formula; symmetry; method; result
Sn2Lu; Cmcm, orthorhombic; DFT-r2SCAN; "average Lu vibrational frequency ωav 91 cm^-1; average Sn vibrational frequency ωav 105 cm^-1"
Ag6AsF12; R-3, rhombohedral; DFT-r2SCAN; "arithmetic mean of the phonon frequencies 214 cm^-1; equivalent Debye temperature for the first phonon frequency moment 411 K; widest gap in the phonon density of states 159 cm^-1; zero-point vibrational energy (ZPVE) 39.9 meV atom⁻¹; isochoric specific heat capacity (298 K) 0.440 J/g·K"
α-BiB3O6; C2; DFT-r2SCAN; "average Bi vibrational frequency ωav 110 cm^-1; average B vibrational frequency ωav 887 cm^-1; average O vibrational frequency ωav 544 cm^-1"
Mg3SeS2; Cc, monoclinic; DFT-r2SCAN; "average Mg vibrational frequency ωav 256 cm^-1; average Se vibrational frequency ωav 138 cm^-1; average S vibrational frequency ωav 236 cm^-1"
TiAlCuS4; Imma, orthorhombic; DFT-r2SCAN; "arithmetic mean of the phonon frequencies 234 cm^-1; equivalent Debye temperature for the first phonon frequency moment 448 K; widest gap in the phonon density of states 0 cm^-1; zero-point vibrational energy (ZPVE) 43.4 meV atom⁻¹; isochoric specific heat capacity (298 K) 0.581 J/g·K"
MoNb2Ba3O9; P-3m1, trigonal; r2SCAN+U; "arithmetic mean of the phonon frequencies 301 cm^-1; equivalent Debye temperature for the first phonon frequency moment 578 K; widest gap in the phonon density of states 48 cm^-1; zero-point vibrational energy (ZPVE) 56.0 meV atom⁻¹; isochoric specific heat capacity (298 K) 0.366 J/g·K"
In4SnSe8; R3m; r2SCAN+rVV10; "arithmetic mean of the phonon frequencies 131 cm^-1; equivalent Debye temperature for the first phonon frequency moment 250 K; widest gap in the phonon density of states 0 cm^-1; zero-point vibrational energy (ZPVE) 24.3 meV atom⁻¹; isochoric specific heat capacity (298 K) 0.258 J/g·K"
Al12CaO19; P6_3mc, hexagonal; DFT-r2SCAN; "average Ca vibrational frequency ωav 129 cm^-1; average Al vibrational frequency ωav 445 cm^-1; average O vibrational frequency ωav 527 cm^-1"
MgSr3Ge2; Ibam, orthorhombic; DFT-r2SCAN; "average Sr vibrational frequency ωav 99 cm^-1; average Mg vibrational frequency ωav 199 cm^-1; average Ge vibrational frequency ωav 121 cm^-1"
RuAlSrO6; P312, trigonal; DFT-r2SCAN; "arithmetic mean of the phonon frequencies 379 cm^-1; equivalent Debye temperature for the first phonon frequency moment 726 K; widest gap in the phonon density of states 32 cm^-1; zero-point vibrational energy (ZPVE) 70.4 meV atom⁻¹; isochoric specific heat capacity (298 K) 0.532 J/g·K"
Fe4Ta4Si7; I4/mmm, tetragonal; DFT-r2SCAN; "average Ta vibrational frequency ωav 131 cm^-1; average Fe vibrational frequency ωav 263 cm^-1; average Si vibrational frequency ωav 332 cm^-1"
ilmenite-type LiAsO3; R-3; DFT-r2SCAN; "average Li vibrational frequency ωav 346 cm^-1; average As vibrational frequency ωav 321 cm^-1; average O vibrational frequency ωav 516 cm^-1"
ZrCaK2Se4; P2/m, monoclinic; r2SCAN+rVV10; "average K vibrational frequency ωav 125 cm^-1; average Ca vibrational frequency ωav 189 cm^-1; average Zr vibrational frequency ωav 138 cm^-1; average Se vibrational frequency ωav 132 cm^-1"
Ge2TeS2; Cc, monoclinic; r2SCAN+rVV10; "average Ge vibrational frequency ωav 165 cm^-1; average Te vibrational frequency ωav 91 cm^-1; average S vibrational frequency ωav 229 cm^-1"
Ca3Ti2O7; Cmc21; DFT-r2SCAN; "average Ca vibrational frequency ωav 210 cm^-1; average Ti vibrational frequency ωav 309 cm^-1; average O vibrational frequency ωav 403 cm^-1"
La5Sn2O12; C2/m; DFT-r2SCAN; "arithmetic mean of the phonon frequencies 281 cm^-1; equivalent Debye temperature for the first phonon frequency moment 539 K; widest gap in the phonon density of states 12 cm^-1; zero-point vibrational energy (ZPVE) 52.3 meV atom⁻¹; isochoric specific heat capacity (298 K) 0.354 J/g·K"
hexagonal Pd2Ge; P-62m, hexagonal; DFT-r2SCAN; "average Pd vibrational frequency ωav 125 cm^-1; average Ge vibrational frequency ωav 168 cm^-1"
SnZnCuAgSe4; I-4, tetragonal; r2SCAN+rVV10; "arithmetic mean of the phonon frequencies 136 cm^-1; equivalent Debye temperature for the first phonon frequency moment 261 K; widest gap in the phonon density of states 16 cm^-1; zero-point vibrational energy (ZPVE) 25.3 meV atom⁻¹; isochoric specific heat capacity (298 K) 0.284 J/g·K"
Mn2VO7P; Cm, monoclinic; r2SCAN+U; "average Mn vibrational frequency ωav 185 cm^-1; average V vibrational frequency ωav 403 cm^-1; average P vibrational frequency ωav 629 cm^-1; average O vibrational frequency ωav 465 cm^-1"
AlPO4; I-4; DFT-r2SCAN; "average Al vibrational frequency ωav 489 cm^-1; average P vibrational frequency ωav 670 cm^-1; average O vibrational frequency ωav 538 cm^-1"
MgAl2Se4; I-42m; r2SCAN+rVV10; "average Mg vibrational frequency ωav 256 cm^-1; average Al vibrational frequency ωav 310 cm^-1; average Se vibrational frequency ωav 145 cm^-1"
Zn2SiSe4; I-42m, tetragonal; DFT-r2SCAN; "average Zn vibrational frequency ωav 143 cm^-1; average Si vibrational frequency ωav 368 cm^-1; average Se vibrational frequency ωav 154 cm^-1"
antifluorite Na2Te; -; r2SCAN+rVV10; "average Na vibrational frequency ωav 146 cm^-1; average Te vibrational frequency ωav 79 cm^-1"
SnAg3Cl2F6; C2/m, monoclinic; DFT-r2SCAN; "arithmetic mean of the phonon frequencies 200 cm^-1; equivalent Debye temperature for the first phonon frequency moment 384 K; widest gap in the phonon density of states 129 cm^-1; zero-point vibrational energy (ZPVE) 37.3 meV atom⁻¹; isochoric specific heat capacity (298 K) 0.429 J/g·K"